DFT results

Q: What does r²SCAN+SOC give for Y$_{2}$Sc$_{2}$Si$_{2}$N (space group No. 139) (on the lattice of Y2Sc2Ge2N)?
A: The DOS near E$_{F}$ (about ±0.2 eV) is 0.797 states/eV per atom.

Task: estimate the LDA result for YCu$_{2}$Pb (space group No. 225).
Answer: DOS near E$_{F}$ (about ±0.2 eV) 0.316 states/eV per atom, average Fermi velocity 8.828 10⁵ m/s, shear modulus (VRH average) 34.26 GPa, VRH-averaged elastic modulus E 91.78 GPa, stiffness matrix element C11 126.7 GPa and stiffness matrix element C12 79.52 GPa

Q: What does r²SCAN-L give for Rh2CuV (space group Fm-3m) (on the lattice of Rh2CuPb) (remark: doubtful: the average over energy may be far from the value at the Fermi level itself, and can even change the other way)?
A: The DOS near E$_{F}$ (about ±0.2 eV) is 0.601 states/eV per atom.

Task: estimate the SOGGA result for TaW3 (space group P4/mmm).
Answer: DOS near E$_{F}$ (about ±0.2 eV) 0.374 states/eV per atom and average Fermi velocity 7.743 10⁵ m/s

Q: What does r2SCAN give for Ni$_{2}$AuAl (space group No. 123) (remark: doubtful: the average over energy may be far from the value at the Fermi level itself, and can even change the other way)?
A: The DOS near E$_{F}$ (about ±0.2 eV) is 0.388 states/eV per atom.

Q: What does WC give for B1 cadmium selenide (-1% biaxial strain in the (001) plane)?
A: The DOS near E$_{F}$ (about ±0.2 eV) is 0.311 states/eV per atom and the average Fermi velocity is 4.126 10⁵ m/s.

Task: estimate the rev-vdW-DF2 result for Hf$_{2}$Ti$_{2}$CN$_{3}$ (space group No. 47).
Answer: DOS near E$_{F}$ (about ±0.2 eV) 0.349 states/eV per atom

Q: What does WC give for CaYCuSi (space group F-43m)?
A: The DOS near E$_{F}$ (about ±0.2 eV) is 0.428 states/eV per atom and the average Fermi velocity is 4.259 10⁵ m/s.

Q: What does r²SCAN+D3(BJ) give for Ca$_{3}$MgCu$_{2}$ (space group No. 123) (+1% biaxial strain in the (100) plane)?
A: The DOS near E$_{F}$ (about ±0.2 eV) is 0.783 states/eV per atom, the energy relative to the unstrained structure is 1.010 meV atom⁻¹ and the avg. in-plane stress (+ = tension) is 0.622 GPa.

Q: What does GAM give for NiCuBi$_{2}$ (space group No. 164)?
A: The DOS near E$_{F}$ (about ±0.2 eV) is 0.421 states/eV per atom and the average Fermi velocity is 6.726 10⁵ m/s.

Task: estimate the LDA result for Hf$_{4}$Mn (space group No. 87).
Answer: DOS near E$_{F}$ (about ±0.2 eV) 0.989 states/eV per atom

Q: What does HSE06 give for SrAgP (space group P-6m2) (on the lattice of SrPdP)?
A: The DOS near E$_{F}$ (about ±0.2 eV) is 0.198 states/eV per atom and the average Fermi velocity is 4.052 10⁵ m/s.

As measured, MnPd (P4/mmm) has an ordered moment of 4.4 μB (for Mn, neutron diffraction).
Task: estimate the rev-vdW-DF2 result for B2 MnPd (space group No. 221) (remark: not the ground state).
Answer: DOS near E$_{F}$ (about ±0.2 eV) 0.592 states/eV per atom, spin polarization near the Fermi level -55.48 % and largest atomic spin magnetic moment 3.895 μ_B

Task: estimate the OFR2 result for Ti$_{4}$Cr (space group No. 87).
Answer: DOS near E$_{F}$ (about ±0.2 eV) 1.371 states/eV per atom

Task: estimate the PBEsol result for RbWF6 (space group R-3) (on the lattice of RbCrF6) (remark: doubtful: the cells may be in different spin or electronic states, so their differences needn't come from the stated change).
Answer: DOS near E$_{F}$ (about ±0.2 eV) 1.920 states/eV per atom

Q: What does WC give for MoRhAl (space group No. 107)?
A: The DOS near E$_{F}$ (about ±0.2 eV) is 0.624 states/eV per atom and the average Fermi velocity is 2.935 10⁵ m/s.

Task: estimate the rVV10 result for CuSi$_{2}$ (space group No. 123).
Answer: DOS near E$_{F}$ (about ±0.2 eV) 0.324 states/eV per atom and average Fermi velocity 11.57 10⁵ m/s

Q: What does PBEsol give for MnBi$_{2}$ (space group No. 58) (on the lattice of MnSb2)?
A: The DOS near E$_{F}$ (about ±0.2 eV) is 0.519 states/eV per atom, the spin polarization near the Fermi level is -40.29 % and the largest atomic spin magnetic moment is 1.128 μ_B.

Task: estimate the r²SCAN+SOC result for Ca$_{4}$Ga$_{2}$Al (space group No. 166).
Answer: DOS near E$_{F}$ (about ±0.2 eV) 0.459 states/eV per atom

Q: What does mTASK give for In2Al2N3As (space group P-4m2)?
A: The DOS near E$_{F}$ (about ±0.2 eV) is 0.225 states/eV per atom.

Task: estimate the r2SCAN result for Nb$_{8}$Mn (space group No. 139).
Answer: DOS near E$_{F}$ (about ±0.2 eV) 1.144 states/eV per atom

Task: estimate the HSE06 result for Heusler ScAu$_{2}$Al.
Answer: DOS near E$_{F}$ (about ±0.2 eV) 0.366 states/eV per atom and average Fermi velocity 8.462 10⁵ m/s

Task: estimate the LDA result for SrAgSi$_{3}$ (space group No. 107).
Answer: DOS near E$_{F}$ (about ±0.2 eV) 0.242 states/eV per atom

Task: estimate the HSE06 result for Ti$_{2}$NiAl$_{3}$ (space group No. 166) (remark: doubtful: a missing or small moment may come from starting with too little spin, or none).
Answer: DOS near E$_{F}$ (about ±0.2 eV) 0.575 states/eV per atom

Task: estimate the optB86b-vdW result for Ti$_{3}$NbMoSi$_{3}$ (space group No. 99) (on the lattice of Ti3NbMoAl3).
Answer: DOS near E$_{F}$ (about ±0.2 eV) 0.719 states/eV per atom, spin polarization near the Fermi level -6.47 % and largest atomic spin magnetic moment 0.429 μ_B

Task: estimate the PBEsol result for CrB-type CaSi (space group Cmcm) (-3% uniaxial strain along [100], other dimensions held).
Answer: DOS near E$_{F}$ (about ±0.2 eV) 0.483 states/eV per atom, average Fermi velocity 3.888 10⁵ m/s, intraband plasma frequency ω$_{p}$ (isotropic average) 3.178 eV, product of resistivity and electron mean free path, averaged over directions 23.05 10⁻¹⁶ Ω m², energy relative to the unstrained structure 6.483 meV atom⁻¹ and uniaxial stress (tension positive) -3.087 GPa

Q: What does PBEsol give for Zn$_{2}$Al$_{3}$ (space group No. 166)?
A: The DOS near E$_{F}$ (about ±0.2 eV) is 0.345 states/eV per atom, the shear modulus (VRH average) is 26.57 GPa, the VRH-averaged elastic modulus E is 72.18 GPa, the stiffness matrix element C11 is 124.3 GPa, the stiffness matrix element C12 is 65.03 GPa and the stiffness matrix element C13 is 66.86 GPa.

Q: What does LDA+SOC give for Fe$_{5}$Ni (space group No. 123) (+1.5% uniaxial strain along [001]) (remark: not the ground state)?
A: The DOS near E$_{F}$ (about ±0.2 eV) is 1.002 states/eV per atom, the largest atomic spin magnetic moment is 2.344 μ_B and the largest single-atom μ$_{orb}$ (magnitude) is 0.061 μ_B.

Task: estimate the LDA+U result for Y$_{2}$Ni$_{2}$Sn (space group No. 71).
Answer: DOS near E$_{F}$ (about ±0.2 eV) 0.734 states/eV per atom

Task: estimate the LAK result for ordered Sn$_{0.5}$Ge$_{2.5}$C (space group No. 35).
Answer: DOS near E$_{F}$ (about ±0.2 eV) 0.086 states/eV per atom

Q: What does HSE06 give for Hf$_{2}$AlN (space group No. 194) (on the lattice of Ti2AlN)?
A: The DOS near E$_{F}$ (about ±0.2 eV) is 0.289 states/eV per atom.

Task: estimate the r2SCAN result for Ta3Pd2Zn (space group P4mm) (on the lattice of Zr3Pd2Zn).
Answer: DOS near E$_{F}$ (about ±0.2 eV) 0.684 states/eV per atom, intraband plasma frequency ω$_{p}$ (isotropic average) 3.534 eV, bare in-plane plasma frequency ω$_{p}$,ab 4.125 eV, free-carrier plasma energy in the c direction 1.855 eV, product of resistivity and electron mean free path, averaged over directions 16.61 10⁻¹⁶ Ω m² and in-plane ρλ product 12.30 10⁻¹⁶ Ω m²